PBEsol gives Al₂CFe₂La₂ [C2/m, monoclinic] a density of states within about 0.2 eV of the Fermi level of 0.735 states/eV per atom, a shear modulus (Hill average) of 32.51 GPa, a Young's modulus (Hill average) of 85.35 GPa, a Poisson's ratio (Hill average) of 0.313, a longitudinal speed of sound in a polycrystal of 4.471 km/s and a transverse speed of sound in a polycrystal of 2.335 km/s. HSE06 gives BaGeMg [P2₁3, cubic] a hole mass (harmonic mean over directions) of 0.494 m_e. PBEsol predicts that Au₅In₂Sb₂(10-11) [P-3m1, trigonal] (13.7 Å thick film) has a work function of 4.56 eV. LDA gives Au₄GeZn(100) [Fddd, orthorhombic] (9.4 Å thick film) (remark: doubtful: it includes the strain energy of another functional's geometry) a surface energy of 1.05 J/m2. r²SCAN+D3(BJ) predicts that Hf₂S₁₀SnTi₂ [C2/m, monoclinic] (remark: doubtful) has a hole mass (harmonic mean over directions) of 0.740 m_e. CHGNet 0.3.0 (machine-learned potential) predicts that Br₆CsMnSc [P312, trigonal] has a volume of 38.8 Å³/atom. LDA predicts that Ag₂AsMgS₄ [I-4, tetragonal] has a density of states within about 0.4 eV of the Fermi level of 0.306 states/eV per atom. r²SCAN gives a substitutional P impurity at the N site (site 2 of 3) in CHf₄N₅Zr₂ [C2/m, monoclinic] (substituted fraction x = 1/15) a density of states within about 0.4 eV of the Fermi level of 0.282 states/eV per atom.